Calculated properties

formula, case, method, remark, ¹⁷O quadrupolar coupling constant C_Q [MHz], quadrupole asymmetry parameter η
a-InGaZnO4 obtained at a quenching rate of 270 K ps⁻¹, "O atom (bonded to 1 In, 1 Ga and 2 Zn at 1.89 to 2.17 Å), defect-free, melt-quenched sample 6", r²SCAN, such values missed their lab check; a learned potential made the glass, 1.80, 0.20